Simulation summary

trigonal europium indium aluminum germanide EuInAlGe2 [P3m1] by PET-OMat-S (machine-learned potential) → elastic constant C44 23.06 GPa, Poisson's ratio (Hill average) 0.289, longitudinal speed of sound in a polycrystal 3.764 km/s, transverse speed of sound in a polycrystal 2.052 km/s, elastic Debye temperature 235.1 K
tetragonal In4NAs2Bi [I-4] by DFT (LDA) → elastic constant C44 30.31 GPa, Poisson's ratio (Hill average) 0.335, longitudinal speed of sound in a polycrystal 3.795 km/s, transverse speed of sound in a polycrystal 1.891 km/s, elastic Debye temperature 214.0 K
GaAl2BN4 [I-42m] by PET-OMAD-S (machine-learned potential) → elastic constant C44 201.3 GPa, Poisson's ratio (Hill average) 0.228, Vickers hardness (empirical estimate) 22.23 GPa, longitudinal speed of sound in a polycrystal 9.944 km/s, transverse speed of sound in a polycrystal 5.906 km/s, elastic Debye temperature 923.6 K
PbHgSSe [P3m1] by PET-OMAD-S (machine-learned potential) → elastic constant C44 14.13 GPa, Poisson's ratio (Hill average) 0.351, longitudinal speed of sound in a polycrystal 2.907 km/s, transverse speed of sound in a polycrystal 1.394 km/s, elastic Debye temperature 154.4 K
tetragonal beryllium cadmium tin arsenide BeCdSn2As4 [I-4] by PET-OMat-S+D3(BJ) (machine-learned potential) → elastic constant C44 37.20 GPa, Poisson's ratio (Hill average) 0.297, longitudinal speed of sound in a polycrystal 4.194 km/s, transverse speed of sound in a polycrystal 2.255 km/s, elastic Debye temperature 256.7 K
trigonal Y3SbTe2 [P-3m1] by PET-OMat-S (machine-learned potential) → elastic constant C44 45.58 GPa, Poisson's ratio (Hill average) 0.317, longitudinal speed of sound in a polycrystal 3.940 km/s, transverse speed of sound in a polycrystal 2.042 km/s, elastic Debye temperature 220.0 K
rhombohedral Pb3Mg2S3Se2 [R3m] by PET-MAD-S 1.6 (machine-learned potential) → elastic constant C44 39.32 GPa, Poisson's ratio (Hill average) 0.276, longitudinal speed of sound in a polycrystal 3.948 km/s, transverse speed of sound in a polycrystal 2.195 km/s, elastic Debye temperature 251.9 K
VNb3CN3 [P3m1] by SevenNet-l3i5 (machine-learned potential) → elastic constant C44 103.3 GPa, Poisson's ratio (Hill average) 0.309, longitudinal speed of sound in a polycrystal 8.338 km/s, transverse speed of sound in a polycrystal 4.381 km/s, elastic Debye temperature 662.2 K
tetragonal YPtAuAg intermetallic [I-4m2] by PET-OMat-S (machine-learned potential) → elastic constant C44 59.47 GPa, Poisson's ratio (Hill average) 0.369, longitudinal speed of sound in a polycrystal 3.544 km/s, transverse speed of sound in a polycrystal 1.615 km/s, elastic Debye temperature 202.9 K
tetragonal scandium indium nitride Sc6InN7 [I4/mmm] by DFT-PBEsol → elastic constant C44 153.7 GPa, Poisson's ratio (Hill average) 0.208, longitudinal speed of sound in a polycrystal 8.982 km/s, transverse speed of sound in a polycrystal 5.452 km/s, elastic Debye temperature 797.9 K
tetragonal HfCuSiP [P4/nmm] by PET-OMAD-S (machine-learned potential) → elastic constant C44 84.92 GPa, Poisson's ratio (Hill average) 0.255, longitudinal speed of sound in a polycrystal 5.494 km/s, transverse speed of sound in a polycrystal 3.150 km/s, elastic Debye temperature 426.4 K
trigonal lead ruthenium oxide PbRu2O6 [P-31m] by SevenNet-l3i5 (machine-learned potential) → elastic constant C44 24.38 GPa, Poisson's ratio (Hill average) 0.320, longitudinal speed of sound in a polycrystal 4.103 km/s, transverse speed of sound in a polycrystal 2.113 km/s, elastic Debye temperature 292.6 K
rhombohedral aluminum scandium gallium nitride AlSc3GaN5 [R3m] by PET-OMat-S (machine-learned potential) → elastic constant C44 108.8 GPa, Poisson's ratio (Hill average) 0.239, longitudinal speed of sound in a polycrystal 8.757 km/s, transverse speed of sound in a polycrystal 5.126 km/s, elastic Debye temperature 771.1 K
tetragonal Al2NP [P-4m2] by DFT (LDA) → elastic constant C44 87.04 GPa, Poisson's ratio (Hill average) 0.297, Vickers hardness (empirical estimate) 9.200 GPa, longitudinal speed of sound in a polycrystal 8.626 km/s, transverse speed of sound in a polycrystal 4.638 km/s, elastic Debye temperature 632.2 K
Pt8Ga [I4/mmm] by PET-OMat-S (machine-learned potential) → elastic constant C44 67.87 GPa, Poisson's ratio (Hill average) 0.407, longitudinal speed of sound in a polycrystal 3.854 km/s, transverse speed of sound in a polycrystal 1.527 km/s, elastic Debye temperature 206.8 K
hexagonal AlCuZn2 intermetallic [P63/mmc] by PET-MAD-S 1.6 (machine-learned potential) → elastic constant C44 12.15 GPa, Poisson's ratio (Hill average) 0.394, longitudinal speed of sound in a polycrystal 4.385 km/s, transverse speed of sound in a polycrystal 1.834 km/s, elastic Debye temperature 253.7 K
cubic manganese cobalt bismuth antimonide Mn4Co4BiSb3 [P-43m] by DFT-PBEsol → elastic constant C44 55.74 GPa, largest spin moment on one atom 3.197 μB, Poisson's ratio (Hill average) 0.310, longitudinal speed of sound in a polycrystal 4.857 km/s, transverse speed of sound in a polycrystal 2.547 km/s, elastic Debye temperature 336.6 K
Ir3Au [R-3m] by MACE-MPA-0 (machine-learned potential) → elastic constant C44 56.72 GPa, Poisson's ratio (Hill average) 0.344, longitudinal speed of sound in a polycrystal 4.421 km/s, transverse speed of sound in a polycrystal 2.158 km/s, elastic Debye temperature 292.1 K
trigonal lithium strontium copper chloride LiSrCuCl6 [P312] by SevenNet-0 (machine-learned potential) → elastic constant C44 13.90 GPa, highest zone-centre vibration of the computed cell 271.3 cm⁻¹, Poisson's ratio (Hill average) 0.356, longitudinal speed of sound in a polycrystal 3.913 km/s, transverse speed of sound in a polycrystal 1.847 km/s, elastic Debye temperature 212.6 K
trigonal hafnium titanium niobium nitride Hf2TiNbN4 [P3m1] by MACE-MPA-0 (machine-learned potential) → elastic constant C44 145.5 GPa, Poisson's ratio (Hill average) 0.257, longitudinal speed of sound in a polycrystal 6.928 km/s, transverse speed of sound in a polycrystal 3.963 km/s, elastic Debye temperature 591.5 K
BaPbSe2 [P4/mmm] by PET-OMat-S (machine-learned potential) → elastic constant C44 13.45 GPa, Poisson's ratio (Hill average) 0.266, longitudinal speed of sound in a polycrystal 3.305 km/s, transverse speed of sound in a polycrystal 1.866 km/s, elastic Debye temperature 191.0 K
rhombohedral ordered Sn0.5Ge0.2Si0.3 [R3m] by PET-OMAD-S (machine-learned potential) → elastic constant C44 19.56 GPa, Poisson's ratio (Hill average) 0.317, Vickers hardness (empirical estimate) 3.244 GPa, longitudinal speed of sound in a polycrystal 4.012 km/s, transverse speed of sound in a polycrystal 2.079 km/s, elastic Debye temperature 229.5 K
Al4As2PSb [I-4] by PET-OMAD-S+D3(BJ) (machine-learned potential) → elastic constant C44 47.14 GPa, Poisson's ratio (Hill average) 0.286, Vickers hardness (empirical estimate) 5.359 GPa, longitudinal speed of sound in a polycrystal 5.645 km/s, transverse speed of sound in a polycrystal 3.092 km/s, elastic Debye temperature 361.2 K
trigonal Pd2AgGa2 intermetallic [P-3m1] by PET-OMat-S (machine-learned potential) → elastic constant C44 2.67 GPa, Poisson's ratio (Hill average) 0.446
trigonal ZnLaPt2Al2 intermetallic [P-3m1] by SevenNet-l3i5 (machine-learned potential) → elastic constant C44 10.84 GPa, Poisson's ratio (Hill average) 0.422, longitudinal speed of sound in a polycrystal 3.705 km/s, transverse speed of sound in a polycrystal 1.359 km/s, elastic Debye temperature 172.0 K
trigonal calcium silver selenide CaAg2Se2 [P-3m1] by PET-OMAD-S (machine-learned potential) → elastic constant C44 21.42 GPa, Poisson's ratio (Hill average) 0.336, longitudinal speed of sound in a polycrystal 3.696 km/s, transverse speed of sound in a polycrystal 1.839 km/s, elastic Debye temperature 218.6 K
In3Ga2Al2P7 [R3m] by PET-OMat-S+D3(BJ) (machine-learned potential) → elastic constant C44 33.18 GPa, Poisson's ratio (Hill average) 0.283, Vickers hardness (empirical estimate) 5.705 GPa, longitudinal speed of sound in a polycrystal 5.594 km/s, transverse speed of sound in a polycrystal 3.076 km/s, elastic Debye temperature 362.0 K
rhombohedral Ga2AlB2As5 [R3m] by PET-OMat-S (machine-learned potential) → elastic constant C44 42.95 GPa, Poisson's ratio (Hill average) 0.245, Vickers hardness (empirical estimate) 7.214 GPa, longitudinal speed of sound in a polycrystal 5.456 km/s, transverse speed of sound in a polycrystal 3.169 km/s, elastic Debye temperature 388.0 K
rhombohedral vanadium iridium carbide V2IrC [R3m] by PET-OMat-S (machine-learned potential) → elastic constant C44 111.0 GPa, Poisson's ratio (Hill average) 0.278, longitudinal speed of sound in a polycrystal 6.347 km/s, transverse speed of sound in a polycrystal 3.522 km/s, elastic Debye temperature 516.1 K
rhombohedral lithium magnesium mercury nitride Li2MgHgN2 [R3m] by BEEF-vdW → elastic constant C44 62.95 GPa, Poisson's ratio (Hill average) 0.253, longitudinal speed of sound in a polycrystal 4.941 km/s, transverse speed of sound in a polycrystal 2.841 km/s, elastic Debye temperature 407.6 K
tetragonal Ir2InSn intermetallic [P4/mmm] by PET-OMAD-S (machine-learned potential) → elastic constant C44 57.46 GPa, Poisson's ratio (Hill average) 0.352, longitudinal speed of sound in a polycrystal 4.202 km/s, transverse speed of sound in a polycrystal 2.007 km/s, elastic Debye temperature 262.8 K
Bi4S4ICl3 [P3m1] by PET-OMat-S+D3(BJ) (machine-learned potential) → elastic constant C44 6.49 GPa, highest zone-centre vibration of the computed cell 259.7 cm⁻¹, energy of mixing from BiSCl and BiSI in the P3m1 structure 3.311 meV/atom, Poisson's ratio (Hill average) 0.274